Computed values

formula & system & theory & remark & result \\
\hline
amorphous Al2O3 with 7.2 OH per nm² & reaction C8H17S* + H2 → OctSH + H* at a full inhibitor layer of 1-octanethiol (bound by OctSH + OH* → C8H17S* + H2O; 4.5 per nm²), 1.11 nm² cell & r2SCAN+rVV10 & one patch of a glass that a learned potential made; the slab has a lower form & length of the new H-Al bond in the product 1.59 Å \\
clean Mo(110) & reaction Ta(NtBu)(NMe2)3 → Ta(NtBu)(NMe2)2* + NMe2* (Ta(NtBu)(NMe2)3 = (tert-butylimido)tris(dimethylamido)tantalum) at a full inhibitor layer of aniline (bound by aniline → C6H6N* + ½ H2; 2.6 per nm²), less one molecule per cell,, 1.54 nm² slab cell, gas phase at 10 Pa & transition-state theory on r2SCAN+rVV10 & not checked against measurements; from a constrained structure, not a true saddle; its electronic state is in doubt; with estimated vibrations & Arrhenius activation energy E$_a$ with the adsorbed state as initial state, T = 250 °C 0.30 eV; log10 of the attempt frequency for reaction from the adsorbed state in s⁻¹ at 250 °C 9.7; log10 of the forward rate constant from the adsorbed state (s⁻¹) at 250 °C 6.8; log10 of the forward turnover frequency in s⁻¹ at 250 °C, neglecting the reverse reaction 1.2 \\
OH-terminated 4H-SiC(0001) (one OH per surface Si atom) & reaction O-H* + HfCp(NMe2)3 → O-Hf(C5H5)(NMe2)2* + HNMe2 (HfCp(NMe2)3 = (cyclopentadienyl)tris(dimethylamido)hafnium), 0.98 nm² slab cell, gas phase at 10 Pa & transition-state theory on HSE06-D3(BJ)//r2SCAN+rVV10 & r2SCAN+rVV10 missed its lab check on sticking probabilities; a higher saddle may lie on the way; on the hexagonally stacked one of this polytype's two terraces & Arrhenius activation energy E$_a$ with the adsorbed state as initial state, T = 250 °C 0.15 eV; log10 of the forward rate constant from the adsorbed state (s⁻¹) at 250 °C 10.1; log10 of the reactive uptake coefficient at 250 °C -2.5 \\
model native oxide of copper, Cu$_2$O(100) with 5.6 bridging OH per nm², holding the surface product of O-H* + MoF$_6$ → O-MoF$_5$* + HF & reaction MoF5* + H2 → MoHF4* + HF, 1.43 nm² slab cell, gas phase at 10 Pa & transition-state theory on optB88-vdW//r2SCAN+rVV10 & not checked against measurements; other bonds change too; the precursor's own reaction is doubtful & k$_B$ T² d ln k$_{des}$/dT for the gaseous product at 250 °C 0.73 eV; lg(k$_{des}$/s⁻¹) for gaseous product desorption, T = 250 °C 8.5 \\
bare copper(111) versus amorphous SiO$_2$, OH coverage 4.1 nm⁻² & initial uptake of triisobutylaluminium with no inhibitor, p$_{precursor}$ = 10 Pa & transition-state theory on optB88-vdW//r2SCAN+rVV10 (no better than guessing on published processes) & r2SCAN+rVV10 missed its lab check on sticking probabilities; first steps on ideal surfaces, not a film's selectivity; one patch of a glass that a learned potential made; the slab has a lower form; this approach missed its lab check on selectivity; uptake on Cu(111) may be too high & log10 of the ratio of the uptake rate on Cu(111) to that on SiO$_2$ at 150 °C 0.0; log10 of the ratio of the uptake rate on Cu(111) to that on SiO$_2$ at 250 °C 0.0; log10 of the ratio of the uptake rate on Cu(111) to that on SiO$_2$ at 350 °C -0.3 \\
β-Si3N4(0001) with 6.0 OH and 6.0 NH per nm², carrying the product of O-H* + Mo(PhEt)2 → O-Mo(PhEt)(PhEt·H)* & H2 adsorbed, surface cell area 1.50 nm² & r2SCAN+rVV10 & the reference surface relaxed to a lower form; the slab has a lower form & μ$_{cell}$(after adsorption) − μ$_{cell}$(before adsorption), positive for the positive end outward -0.02 e Å; vibrational zero-point term in the adsorption energy 0.06 eV; harmonic-limit adsorption entropy at 250 °C, 1 bar -72 J/(mol K) \\
Si(100)-(2×1), with one NH2 and one H on each dimer, and every NH2 on the same side of the row & reaction [C4H9S]* + Ru(EtCp)2 → EtCp* + [C4H9S]Ru(EtCp) (Ru(EtCp)2 = bis(ethylcyclopentadienyl)ruthenium) at a full inhibitor layer of butanethiol (bound by BuSH + NH2* → C4H9S* + NH3; 3.4 per nm²), less one molecule per cell,, 1.18 nm² cell, gas at 10 Pa & transition-state theory on r2SCAN+rVV10 & not checked against measurements; a higher saddle may lie on the way; crowded by its periodic images; from a constrained structure, not a true saddle; with estimated vibrations & lg(r$_{net}$ / s⁻¹) per site, competing pathways excluded, T = 150 °C -37.0; lg(r$_{net}$ / s⁻¹) per site, competing pathways excluded, T = 250 °C -30.6; lg(r$_{net}$ / s⁻¹) per site, competing pathways excluded, T = 350 °C -26.2 \\
clean TiN(100) surface & reaction AlH3(NMe3) → AlH3* + NMe3* (AlH3(NMe3) = trihydrido(trimethylamine)aluminium), surface cell area 1.16 nm² & RPBE//r2SCAN+rVV10 & not checked against measurements & ΔE, separated reactants → adsorbed products -0.56 eV \\
bare Ru(10-10) & reaction [C5H14NSi]* + HfCl4 → Cl* + [C5H14NSi]HfCl3* at a full inhibitor layer of (dimethylamino)trimethylsilane (bound by SiMe3(NMe2) → SiC5H14N* + ½ H2; 2.2 per nm²), 0.92 nm² cell, gas at 10 Pa & transition-state theory on r2SCAN+rVV10 & not checked against measurements; from a constrained structure, not a true saddle; its electronic state is in doubt; r2SCAN+rVV10's magnetism here may be an artefact; with estimated vibrations & log10 of the attempt frequency for reaction from the adsorbed state in s⁻¹ at 250 °C 13.1; log10 of the forward rate constant from the adsorbed state (s⁻¹) at 250 °C 8.0 \\
OH-terminated amorphous HfO$_2$ (6.7 OH nm⁻²) & reaction [C6H4FN]H* + Hf(NMe2)4 → [C6H4FN]Hf(NMe2)3* + HNMe2 (Hf(NMe2)4 = tetrakis(dimethylamido)hafnium) at a full inhibitor layer of FC6H4NH2 (bound by FC6H4NH2 + OH* → C6H5NF* + H2O; 3.3 per nm²), surface cell area 1.19 nm² & rev-vdW-DF2//r2SCAN+rVV10 & not checked against measurements; one patch of a glass that a learned potential made; other bonds change too & ΔE, separated reactants → adsorbed products 0.43 eV; overall reaction energy, separated reactants to separated products 0.32 eV \\
bare TaN(100), cubic phase, distorted & reaction HfCp2Cl2 → Hf(C5H5)2Cl* + Cl* (HfCp2Cl2 = dichlorobis(cyclopentadienyl)hafnium), surface cell area 1.54 nm² & RPBE//r2SCAN+rVV10 & r2SCAN+rVV10 missed its lab check on barriers; a structure isn't fully relaxed; its electronic state is in doubt; the ideal slab's distortion is peculiar to this cell & transition-state energy relative to the adsorbed state 0.37 eV; transition-state energy relative to the separated reactants 0.30 eV \\
amorphous SiO$_2$ after drying, with exposed, strained Si and a free OH coverage of 1.4 per nm² & tricarbonyl(trimethylenemethane)ruthenium adsorbed on a full inhibitor layer of (dimethylamino)trimethylsilane (bound by SiMe3(NMe2) → SiC3H9* + C2H6N*; 0.7 per nm²), surface cell area 1.45 nm² & HSE06-D3(BJ)//r2SCAN+rVV10 & not checked against measurements; one patch of a glass that a learned potential made; the slab has a lower form & molecular ΔE$_{ads}$ (negative for binding) -0.78 eV \\